Simulation summary

Calculations on an extra Fe atom in amorphous HfO2 (charge +2, mean over cells) with PBEsol on r²SCAN geometries (remark: not checked against measurements; a learned potential made the glass; a lower path may be missing) yield a barrier to migrate 10 Å from its lowest site of 2.36 eV.

With DFT (r2SCAN), we obtain for an extra Ag atom in ordinary-density amorphous SiO2 built by bond switching (charge +1, mean over cells) (remark: not checked against measurements; the glass is a bond-switching model) a barrier to migrate 10 Å from its lowest site of 0.58 eV.

With DFT (r2SCAN), we obtain for one excess Y atom in hydrogenated a-Si with 10% H (charge +1, mean over cells) (remark: not checked against measurements; a learned potential made the glass; a saddle is unconfirmed; the glass settles at the lowest site, which raises the barrier) a barrier to migrate 10 Å from its lowest site of 2.24 eV.

With DFT (r2SCAN), we obtain for interstitial Sn in amorphous LaAlO3 (charge +2, mean over cells) (remark: not checked against measurements; a learned potential made the glass; a lower path may be missing) a barrier to migrate 10 Å from its lowest site of 3.10 eV.

Calculations on interstitial Mg in amorphous SnO2 (charge +2, mean over cells) with PBEsol on r²SCAN geometries (remark: not checked against measurements; a learned potential made the glass) yield a barrier to migrate 10 Å from its lowest site of 2.73 eV.

Calculations on interstitial Na in amorphous Ga2O3 (charge +1, mean over cells) with HSE06 on r²SCAN geometries (remark: not checked against measurements; a learned potential made the glass) yield a barrier to migrate 10 Å from its lowest site of 2.42 eV.

With DFT (r2SCAN), we obtain for interstitial Mo in amorphous GeS2 (charge 0, mean over cells) (remark: not checked against measurements; a learned potential made the glass; a saddle is unconfirmed; the guest binds to a flaw of the glass in some cells; a lower path may be missing) a barrier to migrate 10 Å from its lowest site of 2.58 eV.

Calculations on a single In interstitial in amorphous SiOₓ, x = 1.75 (charge +1, mean over cells) with PBEsol on r²SCAN geometries (remark: not checked against measurements; the glass is a bond-switching model) yield a barrier to migrate 10 Å from its lowest site of 0.95 eV.

With PBEsol on r²SCAN geometries, we obtain for interstitial Co in amorphous Na2Si2O5 (charge 0, mean over cells) (remark: not checked against measurements; a learned potential made the glass; an electronic state is unsure; a lower path may be missing) a barrier to migrate 10 Å from its lowest site of 1.99 eV.

With PBEsol on r²SCAN geometries, we obtain for an extra Ti atom in fluorosilicate glass (SiOF) with 7% F (charge 0, mean over cells) (remark: not checked against measurements; the glass is a bond-switching model; charge or spin leaves the guest in some cells; a lower path may be missing) a barrier to migrate 10 Å from its lowest site of 2.18 eV.

With HSE06 on r²SCAN geometries, we obtain for one additional Ca atom in an sp²-bonded amorphous BN network (charge 0, mean over cells) (remark: not checked against measurements; the glass is a bond-switching model; the guest binds to a flaw of the glass in some cells; a lower path may be missing) a barrier to migrate 10 Å from its lowest site of 2.76 eV.

With DD-PBE0 on r²SCAN geometries, we obtain for interstitial La in amorphous Y2Si2O7 (charge +3, mean over cells) (remark: not checked against measurements; a learned potential made the glass; a lower path may be missing) a barrier to migrate 10 Å from its lowest site of 4.00 eV.